DFT results

compound, system, method, remark, result
a-HfO2 (6.7 OH/nm²), "HfCl4 adsorbed on a full inhibitor layer of aniline (bound by aniline + OH* → C6H6N* + H2O; 4.2 per nm²), less one molecule per cell,, cell footprint 1.19 nm², gas pressure set to 10 Pa", transition-state theory on optB88-vdW//r2SCAN+rVV10, not checked against measurements; it binds more strongly between the inhibitors; one patch of a glass that a learned potential made; rates may be too high at low temperature; with estimated vibrations, "log10(equilibrium coverage) of the molecularly adsorbed species at 250 °C, as a fraction of sites and with reactions neglected -6.2"
(2×2)-O/Ru(0001) with 1/4 ML of O at hcp sites, "MoCl5 adsorbed on a full inhibitor layer of aniline (bound by aniline → C6H6N* + ½ H2; 4.0 per nm²), less one molecule per cell,, cell footprint 1.76 nm², gas pressure set to 10 Pa", transition-state theory on rev-vdW-DF2//r2SCAN+rVV10, not checked against measurements; with estimated vibrations, "log10(equilibrium coverage) of the molecularly adsorbed species at 400 °C, as a fraction of sites and with reactions neglected 0.0"